Calculated properties

AMSET without the carriers' screening of phonons (r2SCAN's bands fitted to HSE06's, with spin-orbit coupling) gives CdGeAsP [I2₁2₁2₁] a μ_n at room temperature from AMSET of 3570 cm2/V·s, an AMSET power factor at room temperature and optimal electron doping of 8.8 μW/(cm K²), an n-type Seebeck coefficient S (10¹⁹ cm⁻³, 300 K, AMSET) of -62 μV K⁻¹, a zT_max (n-type, 300 K, assumed κ_lat) of 0.22, an electron mobility μ_e at room temperature along the second-highest-mobility axis (AMSET) of 3398 cm2/V·s and an inverse electron lifetime due to polar phonons in the impurity-free crystal at room temperature of 5.6 per ps.
AMSET without the carriers' screening of phonons (r2SCAN's bands fitted to HSE06's, with spin-orbit coupling) predicts that tin sesquiselenide [Pnma] (temperature: 300, bands: hse06, carriers: electrons, doping: 19) has a μ_n at room temperature from AMSET of 47 cm2/V·s, an electron mobility μ_e at room temperature along the second-highest-mobility axis (AMSET) of 30 cm2/V·s, a relative contribution of polar optical phonons to electron scattering in the pure crystal at room temperature of 96 %, an inverse electron lifetime due to polar phonons in the impurity-free crystal at room temperature of 69.3 per ps, a μ_n from AMSET at room temperature and 10¹⁹ electrons/cm³ of 42 cm2/V·s and an electrical conductivity at an electron concentration of 10¹⁹ cm⁻³ and 300 K (AMSET) of 67 S/cm.
AMSET without the carriers' screening of phonons (r2SCAN's bands fitted to HSE06's, with spin-orbit coupling) gives BiScB₂O₆ [R3̄] a μ_n at room temperature from AMSET of 6 cm2/V·s, an AMSET power factor at room temperature and optimal electron doping of 3.0 μW/(cm K²), an n-type Seebeck coefficient S (10¹⁹ cm⁻³, 300 K, AMSET) of -394 μV K⁻¹, a zT_max (n-type, 300 K, assumed κ_lat) of 0.09, an electron mobility μ_e at room temperature along the second-highest-mobility axis (AMSET) of 6 cm2/V·s and an inverse electron lifetime due to polar phonons in the impurity-free crystal at room temperature of 151.9 per ps.
AMSET in r2SCAN predicts that AlInAg₂O₄ [P3̄m1] (temperature: 300, carriers: electrons, doping: 19) has a μ_n at room temperature from AMSET of 162 cm2/V·s, an n-type Seebeck coefficient S (10¹⁹ cm⁻³, 300 K, AMSET) of -166 μV K⁻¹ and an AMSET power factor at room temperature and optimal electron doping of 4.5 μW/(cm K²).
AMSET without the carriers' screening of phonons (r2SCAN's bands fitted to HSE06's, with spin-orbit coupling) gives Cd₄Se₃S [Pmn2₁] a μ_n at room temperature from AMSET of 350 cm2/V·s, an AMSET power factor at room temperature and optimal electron doping of 2.4 μW/(cm K²), an n-type Seebeck coefficient S (10¹⁹ cm⁻³, 300 K, AMSET) of -88 μV K⁻¹, a zT_max (n-type, 300 K, assumed κ_lat) of 0.07, an electron mobility μ_e at room temperature along the second-highest-mobility axis (AMSET) of 342 cm2/V·s and an inverse electron lifetime due to polar phonons in the impurity-free crystal at room temperature of 34.9 per ps.
AMSET without the carriers' screening of phonons (r2SCAN's bands fitted to HSE06's, with spin-orbit coupling) predicts that OsSbTe [P2₁/c] has a μ_n at room temperature from AMSET of 28 cm2/V·s, an AMSET power factor at room temperature and optimal electron doping of 17.7 μW/(cm K²), an n-type Seebeck coefficient S (10¹⁹ cm⁻³, 300 K, AMSET) of -375 μV K⁻¹, a zT_max (n-type, 300 K, assumed κ_lat) of 0.36, an electron mobility μ_e at room temperature along the second-highest-mobility axis (AMSET) of 26 cm2/V·s and an inverse electron lifetime due to polar phonons in the impurity-free crystal at room temperature of 38.0 per ps.
AMSET without the carriers' screening of phonons (r2SCAN's bands fitted to HSE06's, with spin-orbit coupling) predicts that Ta₂Se₉ [P1̄] has a μ_n at room temperature from AMSET of 13 cm2/V·s, an AMSET power factor at room temperature and optimal electron doping of 7.7 μW/(cm K²), an n-type Seebeck coefficient S (10¹⁹ cm⁻³, 300 K, AMSET) of -418 μV K⁻¹, a zT_max (n-type, 300 K, assumed κ_lat) of 0.20, an electron mobility μ_e at room temperature along the second-highest-mobility axis (AMSET) of 8 cm2/V·s and an inverse electron lifetime due to polar phonons in the impurity-free crystal at room temperature of 95.3 per ps.
AMSET (r2SCAN's bands fitted to HSE06's, without spin-orbit coupling) gives BaHgO2 [R-3m] (temperature: 300, bands: hse06, carriers: electrons, doping: 19) a μ_n at room temperature from AMSET of 9 cm2/V·s, an electron mobility μ_e at room temperature along the second-highest-mobility axis (AMSET) of 11 cm2/V·s, a relative contribution of polar optical phonons to electron scattering in the pure crystal at room temperature of 96 %, an inverse electron lifetime due to polar phonons in the impurity-free crystal at room temperature of 224.6 per ps, a μ_n from AMSET at room temperature and 10¹⁹ electrons/cm³ of 16 cm2/V·s and an electrical conductivity at an electron concentration of 10¹⁹ cm⁻³ and 300 K (AMSET) of 26 S/cm.
AMSET in r2SCAN with spin-orbit coupling predicts that La₂Sr₂O₅ [Cmce] (temperature: 300, carriers: electrons, doping: 19) has a μ_n at room temperature from AMSET of 11 cm2/V·s, an n-type Seebeck coefficient S (10¹⁹ cm⁻³, 300 K, AMSET) of -290 μV K⁻¹ and an AMSET power factor at room temperature and optimal electron doping of 5.8 μW/(cm K²).
AMSET without the carriers' screening of phonons (r2SCAN's bands fitted to HSE06's, with spin-orbit coupling) gives Ge₄Se₃S [P1̄] a μ_n at room temperature from AMSET of 190 cm2/V·s, an AMSET power factor at room temperature and optimal electron doping of 40.4 μW/(cm K²), an n-type Seebeck coefficient S (10¹⁹ cm⁻³, 300 K, AMSET) of -312 μV K⁻¹, a zT_max (n-type, 300 K, assumed κ_lat) of 0.71, an electron mobility μ_e at room temperature along the second-highest-mobility axis (AMSET) of 115 cm2/V·s and an inverse electron lifetime due to polar phonons in the impurity-free crystal at room temperature of 25.5 per ps.
AMSET without the carriers' screening of phonons (r2SCAN's bands fitted to HSE06's, with spin-orbit coupling) gives In4Sb2S9 [P-3c1] a μ_n at room temperature from AMSET of 45 cm2/V·s, an AMSET power factor at room temperature and optimal electron doping of 11.4 μW/(cm K²), an n-type Seebeck coefficient S (10¹⁹ cm⁻³, 300 K, AMSET) of -308 μV K⁻¹, a zT_max (n-type, 300 K, assumed κ_lat) of 0.27, an electron mobility μ_e at room temperature along the second-highest-mobility axis (AMSET) of 48 cm2/V·s and an inverse electron lifetime due to polar phonons in the impurity-free crystal at room temperature of 71.9 per ps.
AMSET without the carriers' screening of phonons (r2SCAN's bands fitted to HSE06's, with spin-orbit coupling) gives ScAlCO [P63mc] a μ_n at room temperature from AMSET of 151 cm2/V·s, an AMSET power factor at room temperature and optimal electron doping of 16.9 μW/(cm K²), an n-type Seebeck coefficient S (10¹⁹ cm⁻³, 300 K, AMSET) of -323 μV K⁻¹, a zT_max (n-type, 300 K, assumed κ_lat) of 0.45, an electron mobility μ_e at room temperature along the second-highest-mobility axis (AMSET) of 207 cm2/V·s and an inverse electron lifetime due to polar phonons in the impurity-free crystal at room temperature of 16.6 per ps.
AMSET without the carriers' screening of phonons (r2SCAN's bands fitted to HSE06's, with spin-orbit coupling) predicts that In₄Bi₂Se₉ [P3̄c1] has a μ_n at room temperature from AMSET of 179 cm2/V·s, an AMSET power factor at room temperature and optimal electron doping of 3.0 μW/(cm K²), an n-type Seebeck coefficient S (10¹⁹ cm⁻³, 300 K, AMSET) of -118 μV K⁻¹, a zT_max (n-type, 300 K, assumed κ_lat) of 0.08, an electron mobility μ_e at room temperature along the second-highest-mobility axis (AMSET) of 209 cm2/V·s and an inverse electron lifetime due to polar phonons in the impurity-free crystal at room temperature of 46.4 per ps.
AMSET (r2SCAN's bands fitted to HSE06's, without spin-orbit coupling) gives NaSrP [P-62m] (temperature: 300, bands: hse06, carriers: electrons, doping: 19) a μ_n at room temperature from AMSET of 130 cm2/V·s, an electron mobility μ_e at room temperature along the second-highest-mobility axis (AMSET) of 105 cm2/V·s, a relative contribution of polar optical phonons to electron scattering in the pure crystal at room temperature of 99 %, an inverse electron lifetime due to polar phonons in the impurity-free crystal at room temperature of 59.0 per ps, a μ_n from AMSET at room temperature and 10¹⁹ electrons/cm³ of 161 cm2/V·s and an electrical conductivity at an electron concentration of 10¹⁹ cm⁻³ and 300 K (AMSET) of 258 S/cm.
AMSET without the carriers' screening of phonons (r2SCAN's bands fitted to HSE06's, with spin-orbit coupling) gives Cd₄TeSeS₂ [I4̄2m] a μ_n at room temperature from AMSET of 359 cm2/V·s, an AMSET power factor at room temperature and optimal electron doping of 2.5 μW/(cm K²), an n-type Seebeck coefficient S (10¹⁹ cm⁻³, 300 K, AMSET) of -91 μV K⁻¹, a zT_max (n-type, 300 K, assumed κ_lat) of 0.07, an electron mobility μ_e at room temperature along the second-highest-mobility axis (AMSET) of 345 cm2/V·s and an inverse electron lifetime due to polar phonons in the impurity-free crystal at room temperature of 32.6 per ps.
AMSET without the carriers' screening of phonons (r2SCAN's bands fitted to HSE06's, with spin-orbit coupling) gives Zn₂Ge₂AsP₃ [C2] a μ_n at room temperature from AMSET of 653 cm2/V·s, an AMSET power factor at room temperature and optimal electron doping of 50.5 μW/(cm K²), an n-type Seebeck coefficient S (10¹⁹ cm⁻³, 300 K, AMSET) of -308 μV K⁻¹, a zT_max (n-type, 300 K, assumed κ_lat) of 0.85, an electron mobility μ_e at room temperature along the second-highest-mobility axis (AMSET) of 593 cm2/V·s and an inverse electron lifetime due to polar phonons in the impurity-free crystal at room temperature of 6.1 per ps.